{"formula": "α-Si3N4", "sg": "#159", "case": "Ga_Si center (site 1 of 2), 1 in every 12 substituted", "xc": "PBEsol", "substitution energy [eV]": 3.8}
{"formula": "Nb2 O6 Pb1 Sr1", "sg": "#65", "case": "P_O center (2-fold site), 1 in every 18 substituted", "xc": "MACE-MPA-0 (machine-learned potential)", "substitution energy [eV]": 3.6}
{"formula": "Mo2SeTe3", "sg": "P-6m2", "case": "Cl substituting for Se, 1 in 6", "xc": "rev-vdW-DF2", "substitution energy [eV]": 0.5}
{"formula": "Al4 As2 P1 Sb1", "sg": "#25", "case": "S_P center, 1 in every 4 substituted", "xc": "MACE-MPA-0 (machine-learned potential)", "substitution energy [eV]": -0.2}
{"formula": "Se1 Te1 Ti1", "case": "I_Te center in a sheet, 1 in every 12 substituted", "xc": "PET-OMat-S (machine-learned potential)", "substitution energy [eV]": -0.3}
{"formula": "Mo4S5Te3", "sg": "P3m1", "case": "Ta substituting for Mo (site 4 of 4), 1 in 16", "xc": "LDA", "remark": "doubtful: it includes the strain energy of another functional's geometry", "substitution energy [eV]": -0.1}
{"formula": "Cu2 Ge1 Se3", "sg": "#8", "case": "Sb_Ge center, 1 in every 5 substituted", "xc": "PBEsol", "remark": "doubtful: it includes the strain energy of another functional's geometry", "substitution energy [eV]": 0.7}
{"formula": "ordered W0.5Mo0.5O3", "sg": "#129", "case": "F_O center (next to 1 W), 1 in every 24 substituted", "xc": "PBEsol", "remark": "doubtful", "substitution energy [eV]": -1.4}
{"formula": "rock-salt CaSe", "sg": "Fm-3m", "case": "Pb substituting for Ca, 1 in 16", "xc": "r²SCAN", "substitution energy [eV]": 3.4}
{"formula": "W2SSe3", "sg": "P-6m2", "case": "I substituting for Se (site 3 of 3), 1 in 18", "xc": "PBE+D3(BJ)", "substitution energy [eV]": 1.7}
{"formula": "C3 Ge2 Si1", "sg": "#8", "case": "Sb_Ge center (3-fold site), 1 in every 12 substituted", "xc": "PBE", "substitution energy [eV]": 2.0}
{"formula": "ordered W0.75Mo0.25Si2", "sg": "#47", "case": "Al_Si center (next to 5 Si and 5 W), 1 in every 16 substituted", "xc": "PBE", "substitution energy [eV]": 0.1}
{"formula": "w-BN", "sg": "#186", "case": "O_N center, -0.75% biaxial strain in the (0001) plane, 1/18 doping", "xc": "MACE-MPA-0 (machine-learned potential)", "substitution energy [eV]": -0.6}
{"formula": "ordered Ga0.75Al0.25As", "sg": "#156", "case": "Sn_Al center, 1 in every 4 substituted", "xc": "RPBE", "remark": "doubtful: it includes the strain energy of another functional's geometry", "substitution energy [eV]": 1.5}
{"formula": "ordered Sn0.1Ge0.9", "sg": "#160", "case": "Al_Sn center, 1 in every 4 substituted", "xc": "PBE", "remark": "doubtful: it includes the strain energy of another functional's geometry", "substitution energy [eV]": -0.2}
{"formula": "As2 In4 P1 Sb1", "sg": "#160", "case": "Te_Sb center, 1 in every 4 substituted", "xc": "PBE", "remark": "doubtful: it includes the strain energy of another functional's geometry", "substitution energy [eV]": -0.6}
{"formula": "Bi2 Sb1 Se3", "sg": "#164", "case": "Ge_Sb center, 1 in every 4 substituted", "xc": "PET-MAD-S 1.6 (machine-learned potential)", "substitution energy [eV]": -0.1}
{"formula": "Al1 Ge1 Na1", "sg": "#129", "case": "Cu_Ge center, 1 in every 8 substituted", "xc": "LDA", "remark": "doubtful: it includes the strain energy of another functional's geometry", "substitution energy [eV]": 0.9}
{"formula": "Ga1 In2 P3", "sg": "#156", "case": "Zn_In center (site 2 of 2), 1 in every 8 substituted", "xc": "PET-OMat-S (machine-learned potential)", "substitution energy [eV]": 0.3}
{"formula": "Hf3ZrS7Se", "sg": "P1", "case": "Y substituting for Hf (site 2 of 3), 1 in 6", "xc": "PET-OMat-S (machine-learned potential)", "remark": "doubtful: it includes the strain energy of another functional's geometry", "substitution energy [eV]": 0.6}
{"formula": "Hf1 N3 P1", "sg": "#38", "case": "Ge_P center, 1 in every 6 substituted", "xc": "PET-OMat-S (machine-learned potential)", "substitution energy [eV]": 1.9}
{"formula": "ordered Fe2As0.5P0.5", "sg": "#99", "case": "Sn_As center, 1 in every 4 substituted", "xc": "PBE", "remark": "not the ground state", "substitution energy [eV]": 1.5}
{"formula": "TiSn3S4Se4", "sg": "Cm", "case": "P substituting for S (site 2 of 3), 1 in 8", "xc": "LDA", "remark": "doubtful: it includes the strain energy of another functional's geometry", "substitution energy [eV]": 1.8}
{"formula": "Mg4 P2 Se1", "sg": "#123", "case": "Sb_Mg center (next to 2 P and 2 Se), 1 in every 16 substituted", "xc": "PET-MAD-S 1.6 (machine-learned potential)", "substitution energy [eV]": 1.2}
{"formula": "ordered Cd0.5Hg0.5Te", "sg": "#160", "case": "Al_Hg center, 1 in every 7 substituted", "xc": "PBE", "remark": "doubtful", "substitution energy [eV]": -0.3}
{"formula": "Cl1 N1 Zr1", "case": "S_Cl center in a sheet, 1 in every 8 substituted", "xc": "PBEsol", "substitution energy [eV]": 2.9}
{"formula": "B4 N3 P1", "sg": "#8", "case": "C_N center (site 2 of 3), 1 in every 15 substituted", "xc": "PBEsol", "substitution energy [eV]": 2.4}
{"formula": "Cd2 Mn1 S3", "sg": "#156", "case": "P_S center (next to 3 Cd and 1 Mn), 1 in every 12 substituted", "xc": "r²SCAN", "remark": "not the ground state; doubtful: it includes the strain energy of another functional's geometry", "substitution energy [eV]": 2.3}
{"formula": "Ta2TiC3", "sg": "C2/m", "case": "Ge substituting for C (next to 6 Ta), under -0.75% of biaxial strain in the (11-20) plane ({110} on the underlying cubic axes), 1 in 12", "xc": "PBE", "substitution energy [eV]": 4.8}
{"formula": "β-Ge3N4", "sg": "#176", "case": "Al_Ge center, 1 in every 12 substituted", "xc": "PBE", "substitution energy [eV]": -1.3}
{"formula": "C3 Ti4", "sg": "#166", "case": "Cd_Ti center (site 2 of 2), 1 in every 16 substituted", "xc": "PET-MAD-S 1.6 (machine-learned potential)", "substitution energy [eV]": 2.9}
{"formula": "ordered In0.75Ga0.25N", "sg": "#156", "case": "O_N center (site 4 of 4), 1 in every 16 substituted", "xc": "SevenNet-l3i5 (machine-learned potential)", "substitution energy [eV]": -2.5}